Relaxed structures from a DFT study of these cases:
- tricarbonyl(trimethylenemethane)ruthenium adsorbed on a full inhibitor layer of aniline (bound by aniline + OH* → C6H6N* + H2O; 3.3 per nm²) on hydroxylated hexagonal La2O3(0001), with 10.0 OH per nm²
- the reaction Ru(tmm)(CO)3 → RuC7H6O3* (in which the surface's O-H bond parts; Ru(tmm)(CO)3 = tricarbonyl(trimethylenemethane)ruthenium) at a full inhibitor layer of aniline (bound by aniline + OH* → C6H6N* + H2O; 3.3 per nm²) on hydroxylated hexagonal La2O3(0001), with 10.0 OH per nm²
- the reaction Ru(tmm)(CO)3 → Ru(tmm)(CO)2* + CO (Ru(tmm)(CO)3 = tricarbonyl(trimethylenemethane)ruthenium) at a full inhibitor layer of aniline (bound by aniline + OH* → C6H6N* + H2O; 3.3 per nm²) on hydroxylated hexagonal La2O3(0001), with 10.0 OH per nm²
- tricarbonyl(trimethylenemethane)ruthenium adsorbed on a full inhibitor layer of aniline (bound by aniline + OH* → C6H6N* + H2O; 3.3 per nm²), less one molecule per cell, on hydroxylated hexagonal La2O3(0001), with 10.0 OH per nm²
- the reaction Ru(tmm)(CO)3 → RuC7H6O3* (in which the surface's O-H bond parts; Ru(tmm)(CO)3 = tricarbonyl(trimethylenemethane)ruthenium) at a full inhibitor layer of aniline (bound by aniline + OH* → C6H6N* + H2O; 3.3 per nm²), less one molecule per cell, on hydroxylated hexagonal La2O3(0001), with 10.0 OH per nm²
- the reaction Ru(tmm)(CO)3 → Ru(tmm)(CO)2* + CO (Ru(tmm)(CO)3 = tricarbonyl(trimethylenemethane)ruthenium) at a full inhibitor layer of aniline (bound by aniline + OH* → C6H6N* + H2O; 3.3 per nm²), less one molecule per cell, on hydroxylated hexagonal La2O3(0001), with 10.0 OH per nm²

They can include metastable forms and reference structures, such as a clean host or a free molecule. Learned potentials proposed many of the starting structures, and made any amorphous part.

A slab (C25H33La36N3O60Ru), relaxed in r2SCAN+rVV10 with the first 45 atoms held:
158
Lattice="11.7859 0 0 -5.893 10.2069 0 0 0 30" pbc="T T F"
O 1.963 1.134 6
O 5.891 1.134 6
O 9.82 1.134 6
O -0.001 4.536 6
O 3.927 4.536 6
O 7.856 4.536 6
O -1.966 7.938 6
O 1.963 7.938 6
O 5.891 7.938 6
La -0.001 2.267 6.603
La 3.928 2.267 6.603
La 7.856 2.267 6.603
La -1.965 5.67 6.603
La 1.963 5.67 6.603
La 5.892 5.67 6.603
La -3.93 9.072 6.603
La -0.001 9.072 6.603
La 3.928 9.072 6.603
O 3.926 0 8.106
O 7.855 0 8.106
O 11.784 0 8.106
O 1.962 3.402 8.106
O 5.891 3.402 8.106
O 9.82 3.402 8.106
O -0.002 6.805 8.106
O 3.926 6.805 8.106
O 7.855 6.805 8.106
La 1.96 1.131 9.585
La 5.888 1.131 9.585
La 9.817 1.131 9.585
La -0.005 4.533 9.585
La 3.924 4.533 9.585
La 7.853 4.533 9.585
La -1.969 7.936 9.585
La 1.96 7.936 9.585
La 5.888 7.936 9.585
O -0.004 2.265 10.241
O 3.924 2.265 10.241
O 7.853 2.265 10.241
O -1.968 5.668 10.241
O 1.96 5.668 10.241
O 5.889 5.668 10.241
O -3.933 9.07 10.241
O -0.004 9.07 10.241
O 3.924 9.07 10.241
O 5.898 7.912 11.946
O 5.883 1.063 12.029
O 1.877 1.154 12.031
O 9.884 1.167 12.045
O 3.971 4.561 12.09
O 7.804 4.566 12.092
O -1.916 7.902 12.121
O 1.91 7.928 12.112
O 0.008 4.546 12.265
La 3.881 2.217 12.678
La 7.876 2.226 12.702
La -2.034 5.635 12.735
La 2.05 5.676 12.731
La 5.88 5.754 12.708
La -3.978 9.083 12.727
La -0.01 9.096 12.675
La 3.977 9.092 12.725
La -0.001 2.232 12.845
O 5.834 2.862 14.178
O 4.051 7.096 14.157
O 5.893 9.796 14.157
O 2.454 3.207 14.337
O 9.336 3.259 14.317
O 3.613 0.213 14.378
O -3.977 7.208 14.36
O 8.097 0.297 14.462
H 5.941 3.69 14.71
O -1.597 5.887 15.081
O 1.701 5.9 15.103
O -0.005 8.799 15.063
O 5.958 5.249 15.296
O 0.044 2.243 15.426
La 5.826 7.815 15.617
La 3.723 4.693 15.698
La 5.869 0.888 15.771
La 2.099 1.254 15.842
La 8.183 4.737 15.824
La 9.704 1.419 15.886
La -2.055 8.039 15.894
La 1.992 8.033 15.986
La 0.047 4.591 16.068
O 7.49 2.491 16.62
O 4.186 2.521 16.668
O 4.164 9.336 16.67
O -4.274 9.172 16.757
O 3.78 6.607 17.186
O -1.81 3.561 17.287
O 0.025 6.922 17.267
O -1.622 10.024 17.329
H 4.131 2.378 17.623
H 7.459 2.502 17.588
H 4.014 9.074 17.583
N -3.079 6.384 17.736
H -4.113 9.14 17.707
N 1.863 4.04 17.835
H 6.122 5.745 17.762
N 1.4 9.722 17.901
H 0.151 2.046 18.021
H 0.4 9.526 18.007
H 2.492 4.783 18.143
H -2.107 6.387 18.053
H 4.05 6.77 18.094
H -2.04 3.58 18.222
H 0.175 7.03 18.213
H -1.858 10.104 18.26
C 1.031 1.921 18.648
C 1.976 2.98 18.689
C 6.52 6.071 18.724
C 7.617 0.504 18.802
C 7.885 6.414 18.834
H 9.743 0.072 18.924
H 5.603 1.225 19.091
C 8.951 0.754 19.212
C 6.646 1.393 19.341
H 0.399 0.019 19.407
C 1.154 0.799 19.461
H 2.408 6.257 19.487
C 3.036 2.827 19.622
H 2.299 8.095 19.553
H 3.783 3.615 19.693
H 4.653 5.747 19.727
C 5.688 6.057 19.837
C 9.285 1.834 20.024
C 6.988 2.472 20.139
C -3.447 6.762 20.127
C 2.31 7.151 20.089
O -0.687 4.594 20.152
H -2.405 7.031 20.246
H 10.325 1.978 20.3
C 2.212 0.669 20.353
C 3.142 1.706 20.43
O -0.981 9.27 20.44
C 8.318 2.724 20.476
H 6.21 3.141 20.495
C -0.216 5.486 20.691
C -0.397 8.382 20.867
H -3.589 9.996 20.976
H 3.973 1.632 21.124
H 8.582 3.578 21.087
C 6.156 6.401 21.099
C 7.5 6.755 21.226
H 2.665 4.934 21.539
C 2.722 7.107 21.459
Ru 0.652 6.955 21.562
H 2.377 9.23 21.744
H 5.497 6.389 21.957
C 2.527 5.847 22.107
H -3.888 7.027 22.199
C 2.363 8.259 22.225
H 2.697 5.776 23.175
C -0.251 6.797 23.246
H 2.529 8.247 23.295
O -0.775 6.709 24.259

A slab (C25H33La36N3O60Ru), relaxed in r2SCAN+rVV10 with the first 45 atoms held:
158
Lattice="11.7859 0 0 -5.893 10.2069 0 0 0 30" pbc="T T F"
O 1.963 1.134 6
O 5.891 1.134 6
O 9.82 1.134 6
O -0.001 4.536 6
O 3.927 4.536 6
O 7.856 4.536 6
O -1.966 7.938 6
O 1.963 7.938 6
O 5.891 7.938 6
La -0.001 2.267 6.603
La 3.928 2.267 6.603
La 7.856 2.267 6.603
La -1.965 5.67 6.603
La 1.963 5.67 6.603
La 5.892 5.67 6.603
La -3.93 9.072 6.603
La -0.001 9.072 6.603
La 3.928 9.072 6.603
O 3.926 0 8.106
O 7.855 0 8.106
O 11.784 0 8.106
O 1.962 3.402 8.106
O 5.891 3.402 8.106
O 9.82 3.402 8.106
O -0.002 6.805 8.106
O 3.926 6.805 8.106
O 7.855 6.805 8.106
La 1.96 1.131 9.585
La 5.888 1.131 9.585
La 9.817 1.131 9.585
La -0.005 4.533 9.585
La 3.924 4.533 9.585
La 7.853 4.533 9.585
La -1.969 7.936 9.585
La 1.96 7.936 9.585
La 5.888 7.936 9.585
O -0.004 2.265 10.241
O 3.924 2.265 10.241
O 7.853 2.265 10.241
O -1.968 5.668 10.241
O 1.96 5.668 10.241
O 5.889 5.668 10.241
O -3.933 9.07 10.241
O -0.004 9.07 10.241
O 3.924 9.07 10.241
O 1.877 1.147 12.031
O 5.872 1.065 12.021
O 9.892 1.176 12.05
O 5.892 7.914 11.962
O 3.964 4.57 12.104
O 7.787 4.565 12.076
O -1.897 7.88 12.118
O 1.931 7.934 12.122
O 0.008 4.548 12.238
La 3.876 2.22 12.675
La 7.86 2.222 12.702
La -2.046 5.622 12.744
La 2.04 5.671 12.741
La 5.885 5.751 12.72
La -3.95 9.058 12.716
La -0.005 9.097 12.671
La 3.988 9.11 12.729
La 0.003 2.251 12.824
O 5.801 2.854 14.187
O 4.036 7.206 14.213
O 6.061 9.83 14.21
O 3.633 0.156 14.347
O 2.42 3.163 14.334
O 9.239 3.276 14.326
O -3.975 7.108 14.328
O 8.112 0.291 14.429
H 5.915 3.684 14.716
O 0.037 8.785 15.047
O -1.551 5.859 15.086
O 1.74 5.851 15.113
O 5.898 5.232 15.317
O -0.045 2.283 15.416
La 5.848 7.782 15.644
La 1.939 1.142 15.689
La 5.826 0.866 15.765
La 3.692 4.605 15.787
La 8.16 4.762 15.818
La 9.616 1.451 15.922
La -1.99 8.008 15.899
La 2.075 8.034 15.91
La 0.061 4.604 16.153
O 7.38 2.543 16.627
O 4.269 9.377 16.638
O 4.022 2.342 16.66
O -4.175 9.11 16.772
O 3.821 6.64 17.175
O 0.085 6.926 17.244
O -1.869 3.575 17.267
O -1.381 9.83 17.433
H 3.981 9.136 17.525
H 3.988 2.257 17.624
H 7.364 2.524 17.596
H -4.052 9.026 17.724
H 6.159 5.765 17.822
N -3.043 6.383 17.758
N 1.587 9.77 17.815
N 1.942 4.171 17.921
H 0.59 9.552 17.928
H 0.292 2.101 17.983
H -2.072 6.384 18.077
H 4.045 6.787 18.098
H 9.688 3.62 18.202
H 0.169 7.079 18.19
H -1.906 10.126 18.184
H 2.464 4.954 18.316
C 1.18 1.977 18.601
C 7.779 0.528 18.749
C 2.077 3.072 18.721
H 9.935 0.233 18.793
C 6.558 6.142 18.764
C 7.927 6.483 18.855
C 9.107 0.847 19.129
H 5.732 1.089 19.139
H 0.62 0.007 19.232
C 1.347 0.808 19.336
H 2.078 7.705 19.337
C 6.769 1.323 19.361
C 3.12 2.911 19.67
O -0.605 4.763 19.736
H 3.815 3.733 19.823
H 4.691 5.861 19.781
C 5.725 6.183 19.876
H -0.186 8.566 19.872
C 9.395 1.907 19.984
C -3.401 6.906 20.127
C 2.41 0.659 20.223
H 10.432 2.102 20.238
C 7.067 2.39 20.193
H -2.357 7.187 20.235
C 3.278 1.739 20.395
C -0.012 5.44 20.447
C 2.302 7.713 20.398
C 8.389 2.714 20.502
H 6.259 2.987 20.604
H 3.341 7.569 20.673
H -3.364 9.952 20.791
C 0.101 8.562 20.919
H 4.093 1.667 21.108
H 8.618 3.555 21.144
C 6.199 6.588 21.119
C 7.542 6.951 21.225
C 1.491 8.525 21.252
H -0.58 9.067 21.593
Ru 0.852 6.59 21.699
H 5.548 6.604 21.984
H -3.847 7.268 22.184
C 2.128 5.317 22.348
C 1.78 8.408 22.645
O 2.933 4.602 22.733
C -0.49 6.349 23.038
H 2.807 8.262 22.953
H 1.133 8.905 23.357
O -1.3 6.253 23.841

A slab (C25H33La36N3O60Ru), relaxed in r2SCAN+rVV10 with the first 45 atoms held:
158
Lattice="11.7859 0 0 -5.893 10.2069 0 0 0 30" pbc="T T F"
O 1.963 1.134 6
O 5.891 1.134 6
O 9.82 1.134 6
O -0.001 4.536 6
O 3.927 4.536 6
O 7.856 4.536 6
O -1.966 7.938 6
O 1.963 7.938 6
O 5.891 7.938 6
La -0.001 2.267 6.603
La 3.928 2.267 6.603
La 7.856 2.267 6.603
La -1.965 5.67 6.603
La 1.963 5.67 6.603
La 5.892 5.67 6.603
La -3.93 9.072 6.603
La -0.001 9.072 6.603
La 3.928 9.072 6.603
O 3.926 0 8.106
O 7.855 0 8.106
O 11.784 0 8.106
O 1.962 3.402 8.106
O 5.891 3.402 8.106
O 9.82 3.402 8.106
O -0.002 6.805 8.106
O 3.926 6.805 8.106
O 7.855 6.805 8.106
La 1.96 1.131 9.585
La 5.888 1.131 9.585
La 9.817 1.131 9.585
La -0.005 4.533 9.585
La 3.924 4.533 9.585
La 7.853 4.533 9.585
La -1.969 7.936 9.585
La 1.96 7.936 9.585
La 5.888 7.936 9.585
O -0.004 2.265 10.241
O 3.924 2.265 10.241
O 7.853 2.265 10.241
O -1.968 5.668 10.241
O 1.96 5.668 10.241
O 5.889 5.668 10.241
O -3.933 9.07 10.241
O -0.004 9.07 10.241
O 3.924 9.07 10.241
O 5.894 7.908 11.949
O 5.884 1.068 12.029
O 1.88 1.157 12.031
O 9.884 1.164 12.043
O 3.976 4.564 12.095
O 7.8 4.562 12.095
O -1.912 7.902 12.116
O 1.911 7.929 12.115
O 0.004 4.544 12.269
La 3.884 2.221 12.682
La 7.877 2.221 12.707
La -2.04 5.639 12.735
La 2.047 5.673 12.728
La 5.885 5.755 12.714
La -3.974 9.08 12.728
La -0.011 9.1 12.678
La 3.979 9.094 12.729
La -0.003 2.227 12.843
O 5.915 9.803 14.149
O 5.844 2.863 14.194
O 4.041 7.121 14.191
O 2.448 3.207 14.339
O 9.335 3.241 14.324
O -3.992 7.187 14.333
O 3.622 0.216 14.368
O 8.107 0.288 14.464
H 5.925 3.694 14.726
O -1.618 5.882 15.074
O 1.692 5.902 15.08
O -0.003 8.806 15.062
O 5.938 5.252 15.323
O 0.035 2.228 15.427
La 5.838 7.817 15.621
La 3.706 4.696 15.723
La 5.866 0.886 15.791
La 2.091 1.245 15.817
La 8.16 4.729 15.815
La 9.698 1.417 15.903
La -2.034 8.028 15.912
La 0.038 4.583 16.032
La 2.01 8.038 15.957
O 4.155 2.498 16.674
O 7.481 2.49 16.656
O -4.229 9.171 16.742
O 4.191 9.333 16.662
O 3.754 6.608 17.222
O 0.015 6.91 17.233
O -1.801 3.585 17.288
O -1.554 9.979 17.365
H 4.119 2.393 17.635
H 7.466 2.485 17.624
H 4.054 9.025 17.564
N -3.099 6.338 17.73
H -4.16 9.109 17.702
N 1.854 4.128 17.805
N 1.446 9.692 17.9
H 0.268 2.034 18.019
H -2.124 6.194 17.998
H 6.05 6.335 17.974
H 0.449 9.485 18.015
H 2.422 4.92 18.107
H 9.709 3.573 18.212
H 3.809 6.714 18.176
H 0.109 7.02 18.185
H -1.92 10.128 18.244
C 1.152 1.975 18.652
C 2.026 3.093 18.68
H 9.809 0.168 18.814
C 7.655 0.47 18.807
C -3.798 6.766 18.829
C 6.576 6.782 18.816
C 8.993 0.794 19.155
H 5.617 1.047 19.224
C 6.659 1.283 19.415
H 0.639 0.051 19.46
C 1.342 0.88 19.488
C 3.089 3.035 19.619
H 1.862 6.095 19.639
H 1.919 7.942 19.565
H 3.777 3.877 19.676
H 4.764 7.245 19.867
C 5.848 7.247 19.902
C 9.299 1.879 19.973
C -3.174 7.215 20.014
H -2.089 7.209 20.057
H 10.34 2.08 20.209
C 6.976 2.371 20.211
C 1.996 7.036 20.162
C 2.402 0.844 20.387
C 3.262 1.94 20.451
C 8.304 2.702 20.486
H 6.176 2.978 20.623
H -3.351 10.199 21.035
H 8.548 3.557 21.102
C -3.911 7.646 21.104
C 6.482 7.687 21.06
H 4.084 1.93 21.158
O -0.94 4.736 21.291
C 2.786 7.046 21.359
H 2.688 9.208 21.542
O -0.924 9.51 21.481
H 2.617 4.9 21.643
C -0.319 5.641 21.616
C -0.292 8.579 21.692
H 5.905 8.038 21.906
H -3.391 7.963 22.002
C 2.712 5.855 22.145
Ru 0.842 7.091 22.08
C 2.752 8.274 22.09
H 3.192 5.842 23.116
H 3.232 8.316 23.06
C 0.515 7.084 23.965
O 0.36 7.071 25.098

A slab (C25H33La36N3O60Ru), relaxed in r2SCAN+rVV10 with the first 45 atoms held:
158
Lattice="11.7859 0 0 -5.893 10.2069 0 0 0 30" pbc="T T F"
O 1.963 1.134 6
O 5.891 1.134 6
O 9.82 1.134 6
O -0.001 4.536 6
O 3.927 4.536 6
O 7.856 4.536 6
O -1.966 7.938 6
O 1.963 7.938 6
O 5.891 7.938 6
La -0.001 2.267 6.603
La 3.928 2.267 6.603
La 7.856 2.267 6.603
La -1.965 5.67 6.603
La 1.963 5.67 6.603
La 5.892 5.67 6.603
La -3.93 9.072 6.603
La -0.001 9.072 6.603
La 3.928 9.072 6.603
O 3.926 0 8.106
O 7.855 0 8.106
O 11.784 0 8.106
O 1.962 3.402 8.106
O 5.891 3.402 8.106
O 9.82 3.402 8.106
O -0.002 6.805 8.106
O 3.926 6.805 8.106
O 7.855 6.805 8.106
La 1.96 1.131 9.585
La 5.888 1.131 9.585
La 9.817 1.131 9.585
La -0.005 4.533 9.585
La 3.924 4.533 9.585
La 7.853 4.533 9.585
La -1.969 7.936 9.585
La 1.96 7.936 9.585
La 5.888 7.936 9.585
O -0.004 2.265 10.241
O 3.924 2.265 10.241
O 7.853 2.265 10.241
O -1.968 5.668 10.241
O 1.96 5.668 10.241
O 5.889 5.668 10.241
O -3.933 9.07 10.241
O -0.004 9.07 10.241
O 3.924 9.07 10.241
O 5.915 1.066 12.018
O 1.889 1.16 12.037
O 9.89 1.159 12.03
O 5.884 7.923 11.968
O 3.999 4.556 12.069
O 7.818 4.573 12.147
O -1.958 7.916 12.139
O 1.861 7.881 12.11
O 0.005 4.556 12.229
La 3.929 2.207 12.689
La 7.896 2.203 12.685
La -2.013 5.65 12.735
La 5.873 5.769 12.72
La -0.021 9.101 12.685
La 3.902 9.065 12.709
La 0.007 2.26 12.789
La 2.068 5.642 12.76
La -3.999 9.095 12.754
O 6.001 2.845 14.239
O 3.959 7.062 14.188
O 3.552 0.202 14.348
O 9.406 3.204 14.306
O 5.619 9.805 14.258
O 8.139 0.133 14.402
O 2.667 3.215 14.362
O -4.072 7.288 14.394
H 5.87 3.698 14.719
O -0.071 8.78 15.038
O -1.773 5.845 15.127
O 1.567 5.816 15.113
O 0.21 2.306 15.282
O 5.935 5.26 15.319
La 9.977 1.195 15.673
La 8.096 4.542 15.692
La 5.729 7.826 15.658
La 3.687 4.73 15.809
La 5.99 0.869 15.899
La 2.262 1.346 15.889
La -2.086 8.053 15.9
La 1.909 7.969 15.952
La -0.106 4.54 16.17
O 7.851 2.293 16.646
O 4.339 2.596 16.739
O -4.365 9.261 16.684
O 4.049 9.354 16.895
O 3.743 6.685 17.2
O -0.005 6.887 17.185
O -1.757 10.106 17.185
H 7.925 2.194 17.61
H -4.281 9.247 17.647
H 4.341 2.529 17.705
O -1.216 2.649 17.724
O -2.278 4.551 17.731
N 1.878 4.166 17.756
H 1.918 5.188 17.837
H 4.171 9.117 17.821
N 1.18 9.876 17.86
H 2.196 9.95 17.903
H 4.038 6.769 18.112
H 0.063 7.066 18.131
H -1.579 10.103 18.132
C 9.783 3.429 18.374
H -2.288 6.268 18.495
H 1.712 1.627 18.646
H 7.304 5.407 18.632
N -2.571 7.25 18.561
C 2.293 3.688 18.979
C 7 6.37 19.024
C -3.846 7.398 19.117
H 2.118 7.678 19.085
H -1.873 7.793 19.062
C 0.74 9.335 19.066
H 10.217 0.607 19.294
C 2.232 2.319 19.308
O 6.063 3.096 19.34
H 5.257 0.721 19.537
H 5.067 5.677 19.593
C 5.74 6.529 19.589
C 1.288 8.15 19.609
C 7.177 3.024 19.674
C -4.21 8.595 19.738
H 2.827 5.612 19.769
H -3.461 9.375 19.827
C -0.282 9.942 19.825
C 2.807 4.546 19.979
H 8.623 0.104 20.094
C 9.462 0.786 20.053
Ru 8.969 2.958 20.213
C 5.369 7.732 20.185
C 6.301 8.767 20.257
H -0.1 2.195 20.371
C 2.676 1.856 20.542
H 4.387 7.856 20.629
H 6.036 9.702 20.737
H 2.56 0.809 20.789
C 0.799 7.57 20.774
C 9.044 4.692 20.938
C -0.766 9.363 20.995
C -0.857 2.365 21.124
H 1.233 6.644 21.136
C 3.258 4.076 21.198
C 9.875 1.411 21.277
C 3.21 2.716 21.491
O -2.643 5.717 21.46
C -0.251 8.162 21.469
H -1.535 9.878 21.56
H 3.651 4.775 21.928
H -0.556 2.958 21.98
H 7.945 1.128 22.217
C 8.822 1.763 22.168
H 3.555 2.341 22.446
H -0.646 7.705 22.366
H 9.05 2.346 23.051

A slab (C25H33La36N3O60Ru), relaxed in r2SCAN+rVV10 with the first 45 atoms held:
158
Lattice="11.7859 0 0 -5.893 10.2069 0 0 0 30" pbc="T T F"
O 1.963 1.134 6
O 5.891 1.134 6
O 9.82 1.134 6
O -0.001 4.536 6
O 3.927 4.536 6
O 7.856 4.536 6
O -1.966 7.938 6
O 1.963 7.938 6
O 5.891 7.938 6
La -0.001 2.267 6.603
La 3.928 2.267 6.603
La 7.856 2.267 6.603
La -1.965 5.67 6.603
La 1.963 5.67 6.603
La 5.892 5.67 6.603
La -3.93 9.072 6.603
La -0.001 9.072 6.603
La 3.928 9.072 6.603
O 3.926 0 8.106
O 7.855 0 8.106
O 11.784 0 8.106
O 1.962 3.402 8.106
O 5.891 3.402 8.106
O 9.82 3.402 8.106
O -0.002 6.805 8.106
O 3.926 6.805 8.106
O 7.855 6.805 8.106
La 1.96 1.131 9.585
La 5.888 1.131 9.585
La 9.817 1.131 9.585
La -0.005 4.533 9.585
La 3.924 4.533 9.585
La 7.853 4.533 9.585
La -1.969 7.936 9.585
La 1.96 7.936 9.585
La 5.888 7.936 9.585
O -0.004 2.265 10.241
O 3.924 2.265 10.241
O 7.853 2.265 10.241
O -1.968 5.668 10.241
O 1.96 5.668 10.241
O 5.889 5.668 10.241
O -3.933 9.07 10.241
O -0.004 9.07 10.241
O 3.924 9.07 10.241
O 5.881 1.044 12.022
O 1.878 1.15 12.018
O 5.88 7.922 11.971
O 9.895 1.202 12.056
O 3.951 4.575 12.117
O 7.794 4.574 12.055
O -1.893 7.864 12.148
O 1.936 7.919 12.11
O 0.011 4.555 12.235
La 3.887 2.206 12.663
La 7.849 2.235 12.698
La 5.891 5.744 12.711
La -3.957 9.071 12.685
La 0.011 9.075 12.676
La 3.969 9.131 12.716
La 0.015 2.264 12.826
La -2.045 5.602 12.776
La 2.036 5.667 12.786
O 5.781 2.835 14.17
O 3.992 7.257 14.222
O 6.07 9.897 14.193
O 3.632 0.077 14.329
O 2.456 3.11 14.314
O -3.963 7.115 14.298
O 8.104 0.315 14.387
O 9.136 3.314 14.379
H 5.951 3.673 14.67
O -1.508 5.849 15.15
O 0.094 8.653 15.07
O 5.91 5.227 15.226
O 1.768 5.748 15.211
O -0.082 2.4 15.421
La 5.832 7.786 15.601
La 5.871 0.807 15.703
La 1.872 1.17 15.661
La -2.092 8.046 15.719
La 3.738 4.493 15.805
La 9.574 1.471 15.919
La 8.157 4.78 15.916
La 2.164 7.98 15.963
La 0.055 4.656 16.362
O 4.062 2.194 16.617
O 7.319 2.568 16.622
O 4.326 9.389 16.638
O -4.181 9.124 16.702
O 3.937 6.573 17.12
O -1.924 3.546 17.354
O -1.258 9.603 17.388
H 6.247 5.879 17.469
H 4.126 9.141 17.549
H 3.992 2.08 17.577
H 7.307 2.518 17.591
H -4.022 8.989 17.644
N 1.635 9.953 17.62
O 0.619 6.932 17.745
N -2.935 6.532 17.768
H 0.66 9.669 17.771
N 2 3.827 17.893
H 0.034 7.694 17.869
H 0.135 1.974 17.955
H 4.008 6.77 18.061
H -1.808 9.898 18.123
H -2.003 6.611 18.185
H 9.686 3.497 18.301
H 2.561 4.556 18.341
C 1.02 1.718 18.533
C 6.659 5.77 18.469
H 9.977 0.364 18.636
C 7.815 0.558 18.699
C 2.046 2.686 18.653
C 8 6.11 18.759
C 9.131 0.806 19.148
H 5.758 1.047 19.122
H -5.646 10.02 19.098
C 1.064 0.514 19.224
H 4.773 5.049 19.171
C 6.785 1.186 19.446
C 5.794 5.287 19.448
C 3.104 2.356 19.542
H 3.902 3.076 19.701
H -0.601 9.07 19.724
C -0.293 4.957 19.921
Ru 0.689 6.538 20.04
C 4.683 8.132 19.954
C 2.122 0.201 20.067
O -0.796 3.93 20.107
C -3.394 5.936 20.11
C 3.133 1.151 20.229
C 9.382 1.503 20.324
H -2.373 6.165 20.376
C -0.732 8.265 20.438
H 1.81 9.201 20.356
C 2.217 5.596 20.516
C 7.045 1.892 20.607
H -3.75 9.471 20.61
H 10.407 1.613 20.655
H -1.754 8.016 20.693
C 6.202 5.144 20.761
H 3.959 0.943 20.901
O 5.058 8.304 21.003
C 1.626 8.368 21.016
C 8.348 2.045 21.072
O 3.092 5.09 21.082
C 7.518 5.482 21.076
H 6.219 2.325 21.16
C 0.296 8.052 21.402
H 5.513 4.8 21.52
H 2.423 8.106 21.7
H 8.553 2.586 21.987
H 7.87 5.383 22.097
C 0.182 6.812 22.123
H -0.808 6.447 22.374
H 0.964 6.545 22.826

A slab (C24H33La36N3O59Ru), relaxed in r2SCAN+rVV10 with the first 45 atoms held:
156
Lattice="11.7859 0 0 -5.893 10.2069 0 0 0 30" pbc="T T F"
O 1.963 1.134 6
O 5.891 1.134 6
O 9.82 1.134 6
O -0.001 4.536 6
O 3.927 4.536 6
O 7.856 4.536 6
O -1.966 7.938 6
O 1.963 7.938 6
O 5.891 7.938 6
La -0.001 2.267 6.603
La 3.928 2.267 6.603
La 7.856 2.267 6.603
La -1.965 5.67 6.603
La 1.963 5.67 6.603
La 5.892 5.67 6.603
La -3.93 9.072 6.603
La -0.001 9.072 6.603
La 3.928 9.072 6.603
O 3.926 0 8.106
O 7.855 0 8.106
O 11.784 0 8.106
O 1.962 3.402 8.106
O 5.891 3.402 8.106
O 9.82 3.402 8.106
O -0.002 6.805 8.106
O 3.926 6.805 8.106
O 7.855 6.805 8.106
La 1.96 1.131 9.585
La 5.888 1.131 9.585
La 9.817 1.131 9.585
La -0.005 4.533 9.585
La 3.924 4.533 9.585
La 7.853 4.533 9.585
La -1.969 7.936 9.585
La 1.96 7.936 9.585
La 5.888 7.936 9.585
O -0.004 2.265 10.241
O 3.924 2.265 10.241
O 7.853 2.265 10.241
O -1.968 5.668 10.241
O 1.96 5.668 10.241
O 5.889 5.668 10.241
O -3.933 9.07 10.241
O -0.004 9.07 10.241
O 3.924 9.07 10.241
O 5.89 7.917 11.95
O 1.888 1.15 12.016
O 5.868 1.053 12.019
O 7.795 4.571 12.045
O 9.872 1.189 12.051
O 3.957 4.571 12.12
O 1.928 7.92 12.111
O -1.888 7.876 12.162
O 0.023 4.559 12.264
La 3.879 2.212 12.688
La 7.834 2.237 12.69
La 5.896 5.75 12.701
La -3.962 9.078 12.685
La 0.015 9.089 12.69
La 3.972 9.112 12.713
La 0.006 2.243 12.794
La -2.041 5.601 12.775
La 2.058 5.679 12.797
O 5.784 2.835 14.185
O 4.018 7.189 14.178
O 6.005 9.829 14.153
O 3.653 0.127 14.34
O 9.144 3.34 14.347
O -3.957 7.122 14.29
O 8.074 0.31 14.399
O 2.478 3.15 14.391
H 6 3.659 14.681
O -1.48 5.827 15.147
O 0.09 8.647 15.101
O 5.962 5.238 15.249
O 1.843 5.77 15.243
O -0.105 2.311 15.27
La 5.833 7.825 15.583
La -2.11 8.055 15.694
La 5.839 0.808 15.753
La 1.914 1.205 15.757
La 3.852 4.576 15.81
La 9.589 1.468 15.852
La 8.195 4.784 15.922
La 2.134 7.978 16.023
La 0.126 4.508 16.189
O 7.367 2.547 16.615
O 4.215 9.415 16.63
O 4.098 2.308 16.681
O -4.209 9.098 16.713
O 4.093 6.67 17.084
O -1.848 3.553 17.306
O -1.46 9.698 17.331
H 4.151 2.177 17.634
H 7.389 2.485 17.581
H 4.23 9.193 17.567
N -2.767 6.493 17.68
H -4.16 9.034 17.677
N 1.347 9.806 17.748
N 1.48 2.956 17.775
H -1.765 6.362 17.841
O 0.792 6.616 17.787
H 0.382 9.47 17.841
H 2.326 3.467 17.989
H 3.947 6.767 18.034
H -0.548 1.411 18.141
H 6.388 6.219 18.121
H -2.035 9.943 18.063
H 9.726 3.507 18.246
H 0.176 7.251 18.173
H 9.543 0.565 18.629
C 1.466 1.879 18.625
C 7.401 0.546 18.737
C 0.326 1.054 18.672
C -3.378 6.412 18.909
O 4.086 4.347 18.957
C 7.008 6.27 19.017
C 8.678 1.038 19.075
H 5.319 0.747 19.251
C 3.156 4.995 19.251
H 2.731 8.733 19.342
C 6.316 1.126 19.443
C 2.563 1.481 19.435
C -5.602 10.102 19.431
H 3.431 2.126 19.507
H 5.277 9.508 19.473
Ru 1.769 6.086 19.782
C 8.864 2.052 20.006
C 3.015 7.948 20.031
C -2.644 6.431 20.116
H -1.563 6.529 20.06
C 2.524 0.31 20.178
H 9.872 2.37 20.247
C 0.562 4.707 20.232
H 4.074 7.786 20.198
H 0.406 8.594 20.191
C -4.495 9.695 20.169
H 5.324 6.024 20.309
C 6.395 6.16 20.26
C 6.503 2.155 20.354
C 7.777 2.643 20.638
O -0.114 3.874 20.649
H -4.519 8.78 20.746
H 3.383 0.037 20.784
H 5.64 2.587 20.851
C 0.732 7.796 20.853
C 2.124 7.64 21.104
H 7.918 3.454 21.34
C -3.266 6.334 21.346
C 7.134 6.202 21.436
H 0.03 7.492 21.62
C 2.465 6.432 21.81
H 3.512 6.21 21.976
H -2.665 6.356 22.249
H 6.645 6.121 22.398
H 1.79 6.071 22.577
